DFT results

Formula & Space group & System & Method & Remark & Surface energy per unit area [J/m2] \\
\hline
intermetallic Ru₃Ag & P4/mmm & (110) surface plane, t_film = 7.6 Å & PW91 & doubtful: it includes the strain energy of another functional's geometry & 2.01 \\